Relaxed structures from a DFT study of an N vacancy near the interface of SiO2 on GaN(1-100)

They can include metastable forms and reference structures, such as a clean host or a free molecule. Learned potentials proposed many of the starting structures, and made any amorphous part.

A periodic cell (Ga80H4N79O70Si35, charge -4, net moment 1 μB), relaxed in r2SCAN:
268
Lattice="12.7344 0 0 0 10.3688 0 -0.7418 0.9081 25.2844" pbc="T T T"
N 10.891 4.737 0.372
Ga 10.911 2.767 0.577
N 4.585 4.891 0.627
Ga 10.937 7.967 0.64
Ga 1.397 8.084 0.616
N 10.851 9.925 0.621
N 1.479 10.076 0.568
Ga 1.409 2.837 0.672
N 7.713 4.656 0.672
N 1.403 4.79 0.653
Ga 7.743 8.055 0.676
Ga 4.602 2.931 0.801
Ga 4.555 8.107 0.806
N 4.633 10.065 0.797
Ga 7.742 2.744 0.937
N 7.705 10.027 0.869
Ga 12.527 0.274 1.491
N 12.517 2.226 1.547
Ga 9.347 5.4 1.545
Ga 12.484 5.458 1.473
Ga 2.968 5.522 1.607
N 9.34 7.351 1.593
N 12.551 7.416 1.566
Ga 9.352 0.249 1.715
Ga 2.994 0.329 1.685
N 9.412 2.193 1.704
N 2.989 2.279 1.662
Ga 6.177 5.471 1.669
N 6.17 7.415 1.661
N 2.929 7.466 1.657
Ga 6.16 0.31 1.824
N 6.122 2.25 1.816
N 12.507 4.818 3.335
N 12.533 10.003 3.348
Ga 12.513 2.858 3.409
N 2.974 4.85 3.429
N 9.344 4.804 3.401
Ga 12.534 8.038 3.423
Ga 2.968 2.896 3.502
Ga 9.375 2.855 3.517
N 6.151 4.838 3.49
Ga 6.168 8.037 3.516
Ga 9.352 8.002 3.451
Ga 2.95 8.064 3.504
N 2.977 10.022 3.474
N 9.35 9.96 3.498
Ga 6.154 2.892 3.607
N 6.159 9.986 3.579
Ga 10.945 5.447 4.348
Ga 1.357 0.283 4.364
Ga 4.553 0.289 4.443
Ga 7.775 0.26 4.449
Ga 10.964 0.25 4.369
N 1.36 2.24 4.356
N 4.541 2.244 4.441
N 7.777 2.218 4.431
N 10.963 2.207 4.388
Ga 1.351 5.469 4.354
Ga 4.543 5.485 4.421
Ga 7.77 5.454 4.399
N 1.363 7.419 4.389
N 4.555 7.427 4.397
N 7.769 7.398 4.397
N 10.951 7.396 4.354
Ga 1.356 2.88 6.213
Ga 10.936 2.851 6.233
N 1.358 4.828 6.186
N 4.546 4.841 6.247
N 7.75 4.809 6.224
N 10.922 4.801 6.183
Ga 10.954 8.022 6.226
N 1.382 10.008 6.183
N 4.565 10.007 6.235
N 10.941 9.978 6.187
Ga 4.552 2.894 6.276
Ga 7.763 2.857 6.274
Ga 1.385 8.045 6.261
Ga 7.766 8.034 6.254
Ga 4.559 8.053 6.266
N 7.76 9.986 6.254
Ga 2.971 0.314 7.123
N 12.516 2.203 7.119
N 2.947 2.27 7.125
N 6.169 7.409 7.146
N 9.361 7.385 7.138
N 12.523 7.381 7.128
Ga -0.21 10.613 7.132
Ga 6.153 0.265 7.163
N 6.158 2.223 7.153
N 9.351 2.203 7.167
Ga 9.349 5.434 7.162
Ga 12.508 5.441 7.164
Ga 2.927 5.489 7.189
Ga 6.155 5.46 7.17
N 2.983 7.43 7.163
Ga 9.365 10.616 7.153
N -0.225 9.962 8.922
N 3.028 10.107 8.911
Ga -0.244 2.826 8.971
Ga 9.334 2.829 9.026
Ga 2.926 2.896 8.982
Ga 6.151 2.862 9.002
N 6.142 4.804 8.99
N 9.317 4.774 8.988
N 12.463 4.756 8.974
N 2.866 4.87 9.019
Ga -0.027 7.938 9.05
Ga 6.175 8.025 9.015
Ga 9.387 8.01 8.996
N 6.161 9.985 8.968
N 9.341 9.967 8.965
Ga 2.935 8.133 9.085
N 1.349 2.171 9.825
Ga 1.385 10.575 9.834
N 4.553 2.217 9.86
N 7.727 2.207 9.948
N 10.915 2.16 9.921
Ga 7.74 5.408 9.945
Ga 10.909 5.405 9.947
Ga 4.508 5.481 9.9
N 10.938 7.344 9.908
N 7.788 7.356 9.874
Ga 4.565 10.615 9.911
Ga 7.742 10.617 9.875
Ga 10.959 10.561 9.881
N 4.647 7.4 9.951
Ga 1.226 5.559 10.075
Ga 1.643 7.821 11.134
Ga 1.343 2.772 11.636
N 1.353 9.816 11.594
Ga 4.503 2.845 11.667
N 4.512 4.788 11.691
Ga 7.764 8.004 11.678
N 4.532 9.915 11.717
N 10.929 9.876 11.678
N 7.709 9.957 11.669
Ga 7.691 2.824 11.816
Ga 10.933 2.79 11.762
N 1.298 4.674 11.795
N 10.861 4.727 11.789
N 7.744 4.765 11.808
Ga 10.999 7.911 11.758
Ga 4.477 7.95 11.884
N 2.927 2.109 12.501
Ga 9.338 10.539 12.549
N -0.199 1.998 12.596
N 9.315 2.107 12.623
Ga -0.178 10.362 12.618
Ga 2.893 10.455 12.646
N 6.069 2.116 12.724
Ga 6.086 5.382 12.668
Ga 2.898 5.467 12.702
N 6.271 7.322 12.69
N 9.322 7.405 12.678
Ga 6.109 10.506 12.662
Ga -0.251 5.309 12.784
Ga 9.328 5.431 12.792
N 12.301 7.17 12.978
N 3.43 7.192 13.377
H 9.356 2.365 13.61
Si 2.852 2.774 14.123
O 2.829 4.354 14.145
H 2.785 10.136 14.13
Si 0.001 2.624 14.207
O 5.94 4.385 14.203
O -0.221 9.525 14.249
O 6.146 9.545 14.222
O 9.231 9.786 14.177
Si 5.71 2.809 14.311
O -0.301 4.191 14.26
Si 6.456 7.97 14.323
Si 9.287 8.188 14.275
Si 12.152 7.974 14.481
O 9.366 4.995 14.593
O 1.476 2.194 14.773
O 4.24 2.288 14.812
Si 3.852 7.34 15.016
O 7.921 7.649 14.962
O 11.638 1.8 15.082
O 10.615 7.779 15.076
O 5.457 7.118 15.259
O 6.635 2.157 15.449
O 0.211 7.292 15.745
O 3.726 8.822 15.786
O 3.087 6.302 16.018
Si 9.309 4.686 16.153
Si 11.339 2.27 16.576
O 10.311 3.481 16.569
O 7.855 4.14 16.613
Si 7.216 2.694 16.836
O 8.207 1.478 17.172
O -0.021 2.757 17.275
O 9.629 5.838 17.252
Si 0.156 7.527 17.337
Si 3.939 9.125 17.349
O 10.763 1.036 17.461
Si 2.875 6.386 17.605
O 0.458 9.111 17.552
O 2.851 10.282 17.727
O 1.303 6.556 17.969
O 6.222 2.879 18.093
O 3.657 7.714 18.127
O 5.333 9.615 18.062
Si 9.337 1.105 18.213
O 11.542 7.244 18.184
O 3.486 5.098 18.378
Si 1.452 9.964 18.473
Si 10.154 6.534 18.593
Si 0.408 2.49 18.799
O 8.996 10.073 18.869
O 0.775 0.94 19.018
O 1.65 3.415 19.126
O 8.995 7.541 19.111
O 9.392 2.284 19.331
O 4.134 2.741 19.518
Si 3.093 3.966 19.461
Si 5.728 2.51 19.572
O 1.806 9.022 19.718
Si 5.652 9.803 19.656
O 11.957 2.931 19.792
O 6.053 0.977 19.935
O 10.431 5.602 19.922
Si 8.577 8.894 19.861
O 6.964 8.934 20.103
Si 10.578 2.411 20.429
O 4.331 9.477 20.564
O 6.409 3.406 20.749
Si 2.903 8.731 20.842
O 10.855 0.915 20.942
O 3.223 7.163 20.899
O 3.062 4.581 20.951
O 8.139 5.352 21.125
O 5.417 5.783 21.203
O 9.449 9.07 21.234
Si 9.745 5.103 21.309
O 10.07 3.518 21.485
Si 6.671 4.795 21.533
Si 3.824 5.848 21.565
O 12.08 9.014 21.767
Si 10.723 9.919 21.801
O 2.084 9.133 22.167
O 10.337 5.804 22.673
Si 0.6 9.316 22.795
O 6.691 4.705 23.15
O 3.453 5.829 23.143
O 0.347 10.911 23.082
O 10.548 10.459 23.302
O 2.651 0.955 23.804
O 5.441 11.142 23.849
O 8.221 11.09 23.783
O 8.261 6.632 23.885
Si 9.867 6.5 24.084
O 5.627 6.849 24.073
Si 1.113 1.333 24.245
Si 6.896 5.888 24.238
O 0.542 8.463 24.154
Si 9.753 1.071 24.277
O 10.101 2.636 24.331
O 0.796 2.896 24.335
O 10.416 7.971 24.328
Si 4.044 6.675 24.381
H 7.028 8.772 24.447
Si 6.876 1.219 24.526
Si 4.045 1.361 24.486
O 4.091 2.958 24.525
O 3.501 8.164 24.5
O 6.979 2.791 24.645
H 0.694 6.05 24.976

A periodic cell (Ga80H4N79O70Si35, charge -3), relaxed in r2SCAN:
268
Lattice="12.7344 0 0 0 10.3688 0 -0.7418 0.9081 25.2844" pbc="T T T"
N 10.892 4.72 0.388
Ga 10.905 2.746 0.588
N 4.576 4.859 0.631
Ga 10.931 7.948 0.646
Ga 1.389 8.054 0.617
N 10.848 9.906 0.633
N 1.465 10.046 0.588
Ga 1.403 2.806 0.686
N 7.712 4.627 0.679
N 1.396 4.76 0.658
Ga 7.736 8.031 0.676
Ga 4.593 2.898 0.806
Ga 4.547 8.076 0.815
N 4.622 10.031 0.815
Ga 7.731 2.715 0.938
N 7.696 10.002 0.883
Ga 12.519 0.249 1.504
Ga 9.338 5.378 1.543
Ga 12.483 5.434 1.476
N 12.508 2.2 1.557
Ga 2.963 5.49 1.608
N 9.336 7.325 1.598
N 12.542 7.387 1.573
Ga 9.343 0.226 1.72
Ga 2.985 0.292 1.7
N 2.981 2.242 1.669
N 9.403 2.171 1.707
Ga 6.173 5.441 1.661
N 2.917 7.433 1.665
N 6.165 7.384 1.661
Ga 6.148 0.28 1.837
N 6.114 2.219 1.818
N 12.499 4.789 3.331
Ga 12.507 2.828 3.418
N 2.967 4.808 3.421
N 9.343 4.781 3.394
Ga 12.525 8.009 3.433
N 12.52 9.975 3.357
Ga 9.367 2.831 3.518
Ga 2.961 2.854 3.508
N 6.156 4.801 3.472
Ga 2.934 8.021 3.519
Ga 6.157 8.005 3.517
Ga 9.343 7.978 3.458
N 9.339 9.936 3.503
N 2.96 9.98 3.487
Ga 6.143 2.855 3.608
N 6.142 9.954 3.593
Ga 10.94 5.429 4.348
Ga 1.347 0.24 4.385
Ga 10.952 0.227 4.378
N 1.351 2.198 4.356
N 4.534 2.193 4.435
N 7.77 2.189 4.427
N 10.953 2.184 4.386
Ga 1.348 5.429 4.355
Ga 4.549 5.441 4.4
Ga 7.765 5.425 4.391
N 1.345 7.376 4.395
N 4.55 7.383 4.387
N 7.758 7.368 4.392
N 10.94 7.375 4.357
Ga 4.53 0.24 4.47
Ga 7.76 0.23 4.456
Ga 1.361 2.819 6.224
Ga 10.933 2.839 6.233
N 1.361 4.771 6.174
N 4.573 4.764 6.198
N 7.758 4.778 6.207
N 10.924 4.789 6.173
Ga 10.949 8.009 6.243
N 1.344 9.949 6.193
N 10.921 9.965 6.191
Ga 4.536 2.815 6.278
Ga 7.754 2.829 6.272
Ga 1.358 7.986 6.292
Ga 4.538 7.994 6.271
Ga 7.742 8.003 6.254
N 4.538 9.946 6.261
N 7.74 9.956 6.258
N 2.942 2.116 7.11
N 6.154 2.176 7.146
N 12.506 2.19 7.116
Ga 2.966 5.421 7.13
N 2.972 7.354 7.137
N 6.15 7.357 7.149
N 9.34 7.373 7.128
Ga 12.504 10.596 7.148
N 9.344 2.19 7.159
Ga 6.157 5.407 7.155
Ga 9.35 5.424 7.15
Ga 12.514 5.453 7.154
N 12.496 7.386 7.178
Ga 2.922 10.517 7.198
Ga 6.13 10.588 7.172
Ga 9.346 10.603 7.155
Ga 2.975 2.785 8.94
N 3.054 4.683 8.893
N -0.26 10.004 8.944
Ga 6.14 2.809 8.998
Ga 9.324 2.835 9.014
Ga -0.231 2.86 8.956
N -0.226 4.797 8.959
N 6.189 4.756 8.974
N 9.338 4.776 8.972
Ga 6.127 7.991 9.02
Ga 9.328 8.018 8.98
N 2.89 9.837 9.01
N 6.12 9.944 8.976
N 9.314 9.978 8.971
Ga 2.828 7.768 9.24
Ga -0.134 7.985 9.231
Ga 1.476 5.668 9.745
N 1.359 2.194 9.805
N 4.557 2.103 9.859
N 7.725 2.201 9.947
N 10.914 2.216 9.912
Ga 4.568 5.416 9.874
Ga 7.763 5.406 9.932
Ga 10.93 5.432 9.92
N 7.745 7.354 9.872
N 10.832 7.357 9.926
Ga 4.491 10.495 9.923
Ga 1.328 10.602 9.908
Ga 7.704 10.613 9.877
Ga 10.927 10.619 9.884
N 4.63 7.351 10.013
Ga 1.309 8.084 11.529
Ga 4.521 2.836 11.643
Ga 1.366 2.947 11.562
N 1.362 4.934 11.595
Ga 10.919 2.885 11.742
N 4.555 4.779 11.674
Ga 7.761 8.022 11.672
Ga 10.98 8.014 11.738
N 7.701 9.976 11.675
N 10.925 9.978 11.697
N 1.333 10.082 11.74
Ga 7.686 2.846 11.811
N 7.774 4.786 11.796
N 10.891 4.82 11.776
N 4.507 9.931 11.758
Ga 4.482 7.982 11.924
N 2.91 2.244 12.485
N -0.191 2.211 12.569
N 9.319 2.164 12.617
Ga 2.948 5.53 12.636
Ga 9.315 10.596 12.559
N 6.067 2.134 12.727
Ga -0.192 5.444 12.676
Ga 6.117 5.403 12.651
N 6.284 7.34 12.699
N 9.339 7.451 12.67
Ga 6.103 10.523 12.672
Ga -0.227 10.582 12.675
Ga 2.903 10.601 12.711
Ga 9.346 5.476 12.786
N -0.312 7.347 12.91
N 3.422 7.238 13.373
H 9.359 2.438 13.6
Si 2.836 2.896 14.105
O 2.765 4.472 14.094
Si 0.01 2.826 14.18
O -0.21 4.406 14.203
O 5.98 4.42 14.191
O 6.163 9.561 14.231
O 9.242 9.825 14.184
H 2.907 10.305 14.203
Si 5.708 2.853 14.307
Si 6.472 7.988 14.332
Si 9.299 8.227 14.265
O -0.252 9.663 14.272
Si 12.189 8.097 14.471
O 9.407 5.011 14.579
O 1.457 2.323 14.756
O 4.213 2.411 14.803
O 11.613 2.007 15.019
Si 3.86 7.357 15.016
O 7.945 7.67 14.961
O 10.656 7.796 15.009
O 5.466 7.131 15.254
O 6.593 2.162 15.453
O 0.254 7.402 15.717
O 3.73 8.838 15.781
O 3.1 6.315 16.014
Si 9.312 4.726 16.146
Si 11.352 2.344 16.56
O 10.35 3.577 16.637
O 7.863 4.139 16.557
Si 7.22 2.703 16.819
O 8.218 1.489 17.138
O 9.563 5.902 17.236
O 0.014 2.761 17.258
Si 0.158 7.564 17.323
Si 3.933 9.146 17.346
O 10.771 1.072 17.385
Si 2.876 6.408 17.599
O 0.43 9.144 17.589
O 2.838 10.297 17.716
O 1.299 6.581 17.94
O 6.259 2.907 18.098
O 11.534 7.236 18.136
O 3.652 7.737 18.125
O 5.324 9.64 18.06
Si 9.358 1.115 18.169
O 3.488 5.125 18.375
Si 1.451 9.988 18.488
Si 10.143 6.553 18.579
Si 0.42 2.512 18.791
O 9.037 10.077 18.826
O 0.787 0.968 19.04
O 1.653 3.447 19.124
O 9.003 7.561 19.125
O 9.411 2.274 19.308
Si 3.102 3.982 19.448
O 4.141 2.756 19.482
Si 5.735 2.529 19.561
O 1.816 9.042 19.727
Si 5.652 9.824 19.652
O 11.956 2.957 19.765
Si 8.589 8.927 19.844
O 6.05 0.998 19.933
O 10.428 5.614 19.906
O 6.977 8.969 20.084
Si 10.588 2.42 20.411
O 4.34 9.484 20.571
O 6.403 3.421 20.749
Si 2.912 8.738 20.847
O 3.087 4.581 20.945
O 3.227 7.168 20.905
O 10.887 0.938 20.953
O 8.143 5.366 21.132
O 5.43 5.806 21.223
O 9.448 9.113 21.223
Si 9.748 5.11 21.296
O 10.069 3.525 21.466
Si 6.676 4.804 21.534
Si 3.833 5.853 21.563
O 12.077 9.009 21.769
Si 10.733 9.936 21.794
O 2.087 9.124 22.177
O 10.336 5.795 22.678
Si 0.599 9.298 22.796
O 3.454 5.813 23.143
O 0.337 10.889 23.099
O 6.7 4.693 23.154
O 10.547 10.453 23.306
O 2.637 0.92 23.831
O 8.217 11.066 23.804
O 8.262 6.621 23.914
O 5.431 11.104 23.869
Si 9.869 6.486 24.087
O 5.625 6.831 24.101
Si 6.896 5.869 24.244
O 0.539 8.441 24.157
Si 9.749 1.055 24.284
Si 1.102 1.305 24.261
O 10.092 2.621 24.347
O 10.423 7.952 24.342
O 0.785 2.868 24.354
Si 4.038 6.649 24.385
H 7.035 8.756 24.448
Si 6.866 1.192 24.535
Si 4.035 1.327 24.5
O 4.08 2.924 24.535
O 3.489 8.135 24.514
O 6.963 2.765 24.648
H 0.688 6.011 24.979

A periodic cell (Ga80H4N79O70Si35, charge -2, net moment 1 μB), relaxed in r2SCAN:
268
Lattice="12.7344 0 0 0 10.3688 0 -0.7418 0.9081 25.2844" pbc="T T T"
N 10.887 4.715 0.391
Ga 10.9 2.742 0.586
N 4.572 4.853 0.632
Ga 10.926 7.945 0.642
Ga 1.386 8.05 0.612
N 10.845 9.901 0.635
N 1.461 10.042 0.591
Ga 1.399 2.803 0.684
N 7.706 4.622 0.683
N 1.393 4.756 0.659
Ga 7.728 8.027 0.678
Ga 4.589 2.894 0.804
Ga 4.544 8.072 0.811
N 4.619 10.027 0.819
Ga 7.726 2.71 0.938
N 7.691 9.997 0.889
Ga 12.515 0.245 1.499
Ga 9.331 5.373 1.537
Ga 12.477 5.43 1.467
N 12.504 2.195 1.559
Ga 2.96 5.487 1.602
N 9.329 7.321 1.598
N 12.539 7.383 1.572
Ga 9.339 0.222 1.718
Ga 2.981 0.288 1.697
N 2.977 2.239 1.673
N 9.399 2.166 1.709
Ga 6.167 5.436 1.659
N 2.914 7.429 1.666
N 6.158 7.379 1.671
Ga 6.143 0.275 1.838
N 6.109 2.214 1.823
N 12.494 4.786 3.33
Ga 12.503 2.825 3.413
N 2.964 4.807 3.423
N 9.335 4.777 3.395
Ga 9.333 7.975 3.449
Ga 12.52 8.006 3.423
N 12.518 9.972 3.36
Ga 9.361 2.826 3.515
Ga 2.958 2.853 3.505
N 6.148 4.8 3.48
Ga 2.933 8.021 3.509
Ga 6.149 8.002 3.521
N 9.336 9.933 3.507
N 2.958 9.98 3.49
Ga 6.139 2.853 3.608
N 6.137 9.952 3.6
Ga 1.343 5.425 4.342
Ga 10.932 5.422 4.336
N 10.932 7.369 4.349
Ga 1.344 0.241 4.378
Ga 10.95 0.224 4.375
N 1.347 2.198 4.36
N 4.529 2.195 4.443
N 7.766 2.187 4.433
N 10.95 2.18 4.389
Ga 4.542 5.441 4.401
Ga 7.76 5.423 4.389
N 1.344 7.374 4.389
N 4.539 7.384 4.404
N 7.753 7.367 4.402
Ga 4.527 0.241 4.469
Ga 7.758 0.228 4.456
Ga 1.356 2.817 6.22
Ga 10.928 2.826 6.229
N 1.356 4.771 6.171
N 4.559 4.773 6.212
N 7.75 4.779 6.213
N 10.915 4.778 6.168
Ga 10.929 8.008 6.212
N 1.349 9.953 6.196
N 10.925 9.963 6.198
Ga 4.534 2.821 6.278
Ga 7.751 2.828 6.271
Ga 1.359 7.992 6.26
Ga 4.53 8.002 6.278
Ga 7.738 8.004 6.257
N 4.533 9.953 6.27
N 7.74 9.956 6.264
N 2.938 2.141 7.128
N 12.504 2.179 7.125
Ga 2.952 5.428 7.126
Ga 9.345 5.419 7.147
Ga 12.501 5.431 7.126
N 9.342 7.37 7.135
N 12.486 7.37 7.125
N 6.151 2.182 7.153
N 9.341 2.188 7.164
Ga 6.152 5.414 7.154
N 2.953 7.366 7.165
N 6.141 7.364 7.158
Ga 2.923 10.541 7.194
Ga 6.131 10.594 7.172
Ga 9.347 10.601 7.155
Ga 12.51 10.587 7.152
N 2.998 4.742 8.921
N -0.237 4.792 8.948
Ga -0.233 2.849 8.958
Ga 2.956 2.815 8.952
Ga 6.142 2.819 8.997
Ga 9.328 2.832 9.015
N 6.173 4.77 8.98
N 9.338 4.778 8.976
Ga 6.123 8 9.021
Ga 9.352 8.015 8.982
N 2.902 9.868 9.014
N -0.229 9.954 8.959
N 6.125 9.953 8.982
N 9.33 9.973 8.976
Ga -0.123 7.939 9.07
Ga 2.823 7.85 9.205
N 1.353 2.185 9.82
Ga 1.407 5.655 9.768
N 4.548 2.135 9.859
N 7.726 2.205 9.947
N 10.921 2.203 9.914
Ga 4.555 5.432 9.877
Ga 7.76 5.407 9.931
Ga 10.927 5.424 9.923
N 7.755 7.358 9.868
N 10.906 7.365 9.921
Ga 4.505 10.526 9.925
Ga 1.342 10.589 9.933
Ga 7.716 10.616 9.877
Ga 10.943 10.603 9.887
N 4.591 7.369 10.008
Ga 1.365 2.945 11.573
Ga 4.528 2.852 11.649
N 1.361 4.934 11.602
Ga 10.928 2.877 11.746
N 4.556 4.798 11.677
Ga 7.774 8.028 11.666
Ga 10.998 8.019 11.743
N 7.714 9.98 11.676
N 10.944 9.974 11.702
Ga 7.694 2.846 11.812
N 7.78 4.787 11.793
N 10.899 4.818 11.776
Ga 1.497 8.048 11.774
N 1.351 10.043 11.764
N 4.519 9.95 11.757
Ga 4.517 8.001 11.921
N 2.915 2.258 12.491
N -0.181 2.205 12.575
N 9.327 2.163 12.619
Ga 2.96 5.53 12.638
Ga 9.328 10.596 12.564
N 6.071 2.145 12.725
Ga -0.192 5.44 12.686
Ga 6.131 5.403 12.651
N 6.284 7.345 12.681
N 9.355 7.445 12.653
Ga 6.119 10.538 12.674
Ga -0.215 10.58 12.688
Ga 2.927 10.63 12.723
Ga 9.35 5.467 12.79
N -0.26 7.36 12.895
N 3.366 7.294 13.354
H 9.367 2.437 13.602
Si 2.842 2.91 14.117
O 2.772 4.488 14.098
Si 0.013 2.823 14.192
O -0.209 4.404 14.205
O 5.983 4.429 14.188
O 6.167 9.563 14.222
O 9.252 9.813 14.181
H 2.921 10.318 14.212
Si 5.718 2.861 14.313
Si 6.47 7.99 14.32
Si 9.304 8.216 14.255
O -0.237 9.66 14.28
Si 12.202 8.096 14.479
O 9.411 5.009 14.575
O 1.465 2.333 14.761
O 4.221 2.424 14.804
O 7.943 7.655 14.936
O 11.618 1.996 15.019
Si 3.838 7.391 15.018
O 10.667 7.772 14.979
O 5.442 7.126 15.207
O 6.605 2.163 15.447
O 0.258 7.398 15.72
O 3.74 8.864 15.78
O 3.078 6.343 16
Si 9.315 4.72 16.147
Si 11.35 2.331 16.564
O 10.35 3.566 16.623
O 7.864 4.139 16.55
Si 7.227 2.7 16.823
O 8.222 1.484 17.134
O 9.573 5.899 17.228
O 0.01 2.75 17.256
Si 0.158 7.566 17.332
O 10.768 1.056 17.378
Si 3.933 9.161 17.355
Si 2.872 6.413 17.595
O 0.434 9.146 17.583
O 2.833 10.305 17.718
O 1.297 6.58 17.943
O 6.262 2.905 18.094
O 11.529 7.241 18.133
O 3.653 7.741 18.113
O 5.325 9.647 18.061
Si 9.358 1.107 18.17
O 3.49 5.124 18.352
Si 1.448 9.989 18.493
Si 10.14 6.551 18.58
Si 0.421 2.511 18.793
O 9.032 10.072 18.827
O 0.781 0.966 19.046
O 1.658 3.446 19.103
O 8.995 7.556 19.117
O 9.418 2.273 19.3
Si 3.104 3.986 19.435
O 4.146 2.763 19.476
Si 5.738 2.53 19.561
O 1.816 9.036 19.724
Si 5.653 9.828 19.657
O 11.958 2.958 19.768
Si 8.584 8.921 19.844
O 6.053 1 19.934
O 10.427 5.613 19.904
O 6.973 8.966 20.086
Si 10.589 2.419 20.41
O 4.337 9.491 20.57
O 6.408 3.421 20.747
Si 2.911 8.74 20.849
O 3.081 4.589 20.929
O 3.233 7.173 20.904
O 10.883 0.935 20.953
O 8.143 5.37 21.132
O 5.429 5.802 21.225
O 9.447 9.105 21.221
Si 9.747 5.108 21.294
O 10.066 3.523 21.464
Si 6.678 4.803 21.533
Si 3.832 5.853 21.558
O 12.074 9.005 21.768
Si 10.729 9.932 21.792
O 2.083 9.125 22.176
O 10.332 5.791 22.679
Si 0.595 9.293 22.794
O 3.45 5.807 23.139
O 0.33 10.884 23.103
O 6.703 4.69 23.155
O 10.541 10.445 23.306
O 2.633 0.912 23.835
O 8.212 11.058 23.81
O 8.259 6.622 23.925
O 5.427 11.096 23.874
Si 9.866 6.482 24.085
O 5.621 6.826 24.106
Si 6.893 5.865 24.244
O 0.536 8.435 24.157
Si 9.745 1.05 24.281
Si 1.097 1.3 24.26
O 10.088 2.615 24.349
O 10.426 7.946 24.346
O 0.782 2.864 24.356
Si 4.033 6.643 24.381
Si 6.861 1.186 24.537
Si 4.032 1.321 24.5
O 4.077 2.917 24.538
O 3.482 8.128 24.516
H 7.02 8.751 24.45
O 6.957 2.759 24.651
H 0.686 6.005 24.979
